First-principles data

Compound, Space group, Case, Method, Remark, Result
LaCu2In, Fm-3m, "(110) surface, 7.2 Å film", PBEsol, -, density of states within about 0.2 eV of the Fermi level 0.636 states/eV per atom
(110)-oriented B2 AlRh surface, "Pm-3m, cubic", 6.4 Å thick film, LDA, -, density of states within about 0.2 eV of the Fermi level 0.504 states/eV per atom
(110)-oriented ordered Nb₀.₅Ta₀.₅Mo surface, "Fm-3m, cubic", 9.0 Å thick film, WC, -, density of states within about 0.2 eV of the Fermi level 0.917 states/eV per atom
TaVF, Cm, "(010) surface, 4.6 Å film", LDA, -, density of states within about 0.2 eV of the Fermi level 0.535 states/eV per atom
(010)-oriented Pt₃Se₄Te₂ surface, "C2/m, monoclinic", 3.9 Å thick film, r2SCAN+rVV10, -, density of states within about 0.2 eV of the Fermi level 0.156 states/eV per atom
(11-20)-oriented Zn₄AuY surface, "P6/mmm, hexagonal", 6.6 Å thick film, PBEsol, doubtful, density of states within about 0.2 eV of the Fermi level 0.632 states/eV per atom
AlTi, "P-6m2, hexagonal", -, r2SCAN, -, density of states within about 0.2 eV of the Fermi level 1.143 states/eV per atom; mean Fermi velocity 3.198 10⁵ m/s
C49 TiSi2, Cmcm, "(001) surface, 7.2 Å film", LDA, -, density of states within about 0.2 eV of the Fermi level 0.461 states/eV per atom
AuAl, -, "(100) film, about 13 Å thick, with Tl for the outermost Al", PBEsol, -, density of states within about 0.2 eV of the Fermi level 0.378 states/eV per atom
ScRu, -, "(110) film, about 9 Å thick", LDA, "doubtful: the average over energy may be far from the value at the Fermi level itself, and can even change the other way", density of states within about 0.2 eV of the Fermi level 0.947 states/eV per atom
(0001)-oriented Al₂Ni₉Ge surface, "P-3m1, trigonal", 6.1 Å thick film, PBEsol, -, density of states within about 0.2 eV of the Fermi level 1.121 states/eV per atom; spin polarisation near the Fermi level -30.20 %; largest spin moment on one atom 0.236 μB
(111)-oriented L12 SnMg₃ surface, -, 12.8 Å thick film, revPBE+D3(BJ), doubtful, density of states within about 0.2 eV of the Fermi level 0.315 states/eV per atom